Calculations on Nb2IrPdSi2 (space group Pmc21) with DFT-r2SCAN yield a formation enthalpy of -0.81 eV/atom.
With rSCAN, we obtain for a (010)-oriented surface of lithium sulfide (Li₂S) (space group Pnma) (3.8 Å film) an electron affinity χ of 1.55 eV.
With DFT-PBEsol, we obtain for Y2RuNi (space group P4/mmm) (remark: doubtful) a density of states within about 0.2 eV of the Fermi energy of 0.491 states/eV per atom and an average electron speed at the Fermi level of 4.075 10⁵ m/s.
With DFT-PBEsol, we obtain for Pb3Sn3SSe5 (space group P3m1) a computed energy gap between occupied and unoccupied states of 0.070 eV.
Calculations on the ordered HfAs₀.₅P₀.₅ (112̄0) surface (space group R3m) (9.1 Å film) with DFT-r2SCAN yield an E_vac − EF of 4.05 eV.
Calculations on the point defect Er_Ti (6-fold site) in titanium dioxide-B (1 in 12) with DFT-HSE06 yield a computed energy gap between occupied and unoccupied states of 0.681 eV, a total magnetic moment per cell of 4 μB and a highest spin magnetic moment among all atomic sites of 3.265 μB.
With vdW-DF, we obtain for Ba2CuZn (space group R3m) a density of states within about 0.2 eV of the Fermi energy of 0.763 states/eV per atom and an average electron speed at the Fermi level of 4.179 10⁵ m/s.
With DFT-HSE06, we obtain for the neutral point defect Mn_Ca in Ca₂MnSbO₆ (space group C2/m) (40-atom cell, from the pure elements) (remark: not the ground state) a formation enthalpy of 3.04 eV.
Calculations on Co₃PdNi₆ (space group P2₁/m) with EAM (force field) yield a lowest zone-center optical phonon frequency (negative if imaginary) of 92.90 cm^-1.
With WC, we obtain for CrAl₈ (space group I4/mmm) a density of states within about 0.4 eV of the Fermi energy of 0.530 states/eV per atom, a spin polarization near EF of -1.24 % and a highest spin magnetic moment among all atomic sites of 2.219 μB.
Calculations on the Ca₂Pd₆Ge₃ (101̄0) surface (space group P6̄2m) (6.3 Å film) with SOGGA yield a computed bandgap of 0.00 eV.
With DFT-PBEsol, we obtain for the Sn₄SbP₂ (101̄1) surface (space group R3̄m) (3.5 Å film) a surface energy per unit area of 0.63 J/m^2.
Calculations on the neutral point defect Seᵢ in Ag₂SnAsSe₄ (space group P1) (32-atom cell) with r2SCAN+rVV10 (remark: doubtful: the cells may differ in a second way, such as a distortion that only some of them made, so their differences needn't come from the stated change) yield a density of states within about 0.4 eV of the Fermi energy of 0.274 states/eV per atom.
With DFT (LDA), we obtain for MgMnSe2 (space group P-4m2) a mean atomic volume of 24.4 Å³ per atom.
Calculations on Ba₂CaFeO₆ (space group Fm3̄m) with MACE-MPA-0 (machine-learned potential) (remark: without LO-TO splitting) yield a highest optical phonon frequency at Γ of 509 cm^-1.
Calculations on a (100) film of Rb2CdF2Cl2 (about 9 Å thick (on the ordered crystal's own axes), with Hg for the outermost Cd) with DFT-r2SCAN yield a VBM depth below vacuum of 5.69 eV.
With DFT-r2SCAN, we obtain for the neutral point defect Va_Ru in RuIr₅ (space group Cmmm) (36-atom cell) a density of states within about 0.4 eV of the Fermi energy of 0.916 states/eV per atom.
Calculations on CsRbH₂Cl₄ (space group I422) with PET-OMat-S (machine-learned potential) yield a bulk modulus K of 11 GPa.
With DFT-r2SCAN, we obtain for a substitutional vanadium impurity at the Ti site in SrTiSn₃ (space group P6₃/mmc) (1 in 6) a substitution energy of 0.68 eV.
With r2SCAN+D3(BJ)-ATM, we obtain for the (010) surface of K2PtSb2 (space group Cmcm) (14.5 Å film) a VBM depth below vacuum of 2.36 eV.
With DFT-PBEsol, we obtain for a (112̄0)-oriented slab of ScCu₄P₂ (about 8 Å thick (on the ordered crystal's own axes), with Co for the outermost Cu) a density of states within about 0.2 eV of the Fermi energy of 0.842 states/eV per atom, a spin polarization near EF of -40.62 % and a highest spin magnetic moment among all atomic sites of 1.186 μB.
Calculations on TiInSn (space group P2₁/m) with DFT-PBEsol yield a computed bandgap of 0.00 eV.
With r2SCAN+D3(BJ), we obtain for Ga₄Al₃P₄As₃ (space group Cm) a computed max. energy gap near EF of 1.744 eV and a computed energy gap between occupied and unoccupied states of 1.744 eV.
With DFT (LDA), we obtain for a two-dimensional crystal of Ta₂CSeTe (space group P3m1) (1 layer) (remark: doubtful) an E_vac − EF of 5.26 eV.